Computed values

bare RuO2(110), ordered monolayer of the alcohol C12H26O (R-OH → RO* + H*, R = dodecyl, H* on a surface anion), 5.1 molecules per nm², 2 per cell by rev-vdW-DF2 (remark: this kind of calculation missed its lab check; r2SCAN+rVV10's magnetism here may be an artefact; protons moved, so the layer isn't quite the equation's product; without spin, though the layer may be magnetic) → monolayer thickness (top atom of the uncoated surface to top atom of the molecules, excluding H) 15.4 Å
N* on Ru(10-11), N coverage 1.5 atoms/nm², lowest-energy site by BEEF-vdW on rescaled rev-vdW-DF2 geometries (remark: the same calculation in rev-vdW-DF2 missed its lab check on pure metals) → adsorption energy of N relative to gas-phase NH3 − 3/2 H2 (negative = exothermic) -0.06 eV
added fluorine atom in amorphous Al60Ti40, single-cell value, site of lowest energy, neighbors Ti (2.00 Å), Ti (2.03 Å), Ti (2.06 Å), Ti (2.08 Å) by r2SCAN (remark: a learned potential made the glass) → F net atomic charge (Bader partitioning) -0.87 e, partial atomic volume Ω_F (rough estimate) 7.9 Å^3, Δμ_cell from adding F 0.03 μB, Δr_max over all host atoms (found for Ti) 0.53 Å
an isolated pair of neutral Re and Os atoms, lowest electronic state found by scalar-relativistic r2SCAN → HOMO energy at 1.6 Å -4.00 eV, HOMO energy at 1.8 Å -4.30 eV, HOMO energy at 2 Å -4.52 eV
Nb4N3 [I4/mmm], interstitial chlorine diffusion, via kick-out of N by Cl, along the fastest direction [001], p(HCl) = p(H2) = 1 bar, assuming a dilute solution and no compound formation by r2SCAN + harmonic transition-state theory (remark: not checked against measurements; the small cell strains the saddle, raising its energy; a lower path may have been missed) → common logarithm of the permeability coefficient in atoms per metre per second at 100 °C -85.4, common logarithm of the permeability coefficient in atoms per metre per second at 400 °C -39.6, common logarithm of the permeability coefficient in atoms per metre per second at 800 °C -18.3
GaN, complex of zinc incorporated on the gallium sublattice and arsenic incorporated on the nitrogen sublattice (ZnGa–AsN), lowest-energy configuration for each charge state by HSE06 (remark: the spin is unsure; not checked against measurements) → CTL (+1/0) referenced to the valence band edge, cell volume changed hydrostatically by -1.5% 0.483 eV, CTL (+1/0) referenced to the valence band edge, cell volume changed hydrostatically by +1.5% 0.459 eV, Fermi level above EV at which the stable charge state changes between +1 and 0, with -2% biaxial strain in the (001) plane 0.524 eV, CTL (+1/0) from the valence band edge at -1% strain, [100] uniaxial loading, most favourable orientation 0.466 eV, CTL (+1/0) from the valence band edge at +1% strain, [100] uniaxial loading, most favourable orientation 0.463 eV
clean Rh(111), band of the antisymmetric deformation of CH3 bonded to Al and Rh (mixed with the antisymmetric deformation of CH3 bonded to Al; the higher in wavenumber of 2 such; one mode per cell) at the reacting site before the step Cl* + AlMe2* → AlMe2Cl (earlier: AlMe2Cl monomer dissociates at its bond to Cl), supercell cross-section 1.0 nm² by r2SCAN+rVV10 → relative contribution of the named vibration to the band 55 %
gaseous V(NEtMe)2, name: bis(ethylmethylamido)vanadium by binary-encounter-Bethe (BEB) theory on G0W0 levels//ωB97X-D3(BJ) (remark: not checked against measurements) → total EI cross section (50 eV) 27.5 Å², total EI cross section (70 eV) 28.9 Å², total EI cross section (100 eV) 28.1 Å², total EI cross section (200 eV) 22.4 Å², total EI cross section (500 eV) 13.2 Å², total EI cross section (1000 eV) 8.01 Å²
V_O near the a-HfO2/a-Al2O3 interface, interface 1, depth 1.9 Å into a-HfO2, 3 hafnium neighbors by HSE06 (remark: one site in one model; a metastable level; this method missed its lab check; includes rebonding) → vertical trap level ET − EV(a-HfO2) for charge 0 → -1 5.64 eV, Franck-Condon shift in the final state of the 0 → -1 charge transition 1.19 eV, vertical trap level ET − EV(a-HfO2) for charge -1 → 0 3.27 eV, Franck-Condon shift in the final state of the -1 → 0 charge transition 1.19 eV, mass-weighted atomic displacement on charge capture or emission, ΔQ (0/-1) 19.2 amu^½ Å
Ti2CN [I41/amd], Cr migration by the vacancy mechanism, an ordered alloy, on Ti's site, paired with a vacancy of Ti by RPBE on r2SCAN geometries (remark: not checked against measurements; activation energies built on it missed their lab check) → migration barrier in all three dimensions 3.88 eV, peak energy of the highest impurity–vacancy exchange step, measured from the most strongly bound impurity–vacancy pair 3.55 eV
fluorine-terminated m-ZrO2(-111) with a F surface density of 18.0 nm⁻², reaction Zr* + 4 F* + 4 SiCl4(g) → Zr vacancy + ZrCl4(g) + 4 SiFCl3(g) at a top Zr atom (originally bonded to 6 F; already out on the surface, 6.4 Å from its lattice site), surface: rebuilt, cell area: 1.33 nm² by HSE06-D3(BJ)//r2SCAN+rVV10 (remark: r2SCAN+rVV10 missed its lab check on which materials etch; the surface has many rebuilt forms, and lower ones may exist; the surface is metastable, as it has a lower form) → ΔE_overall per atom removed 1.28 eV
zinc-blende InP [F-43m], N on P's site next to a vacancy of P, charge -1, C1 symmetry, local vibrational mode: the highest of 3 by RPBE at r2SCAN's lattice → ω_harm (64-site cell, 1 k-point) 460 1/cm